DFT results

[r2SCAN] iridium (Ir) (Fm-3m, No. 225), (111) cleavage with C occupying interstitial sites on the fracture plane, Γ_C = 3.91 nm⁻² (1 per 4 primitive 2D cells), cell charge q = 0, cleaved between atomic planes spaced by 2.22 Å (remark: not checked against measurements): change in the relaxed work of separation per C atom (its segregation energy from the crystal to the new surface, negative if it embrittles) = -2.22 eV, relative change in the relaxed work of separation (from the pure crystal's) = -27.5 %, relaxed work of separation (both faces together) = 3.65 J/m²